Calculated properties

zinc-blende AlP, Si(i), charge state +2, free-carrier scattering neglected, defect concentration 1 × 10²⁰ cm⁻³ by PBEsol (partly with r²SCAN force constants) + T-matrix and Boltzmann transport (remark: the same calculation in r2SCAN missed its lab check on dopants that give free carriers; the defect's scattering is probably a little low) -> lattice thermal conductivity suppression (1 − κL/κL,0) at 300 K 58 %, defect-induced thermal resistivity at 300 K 17 m K/kW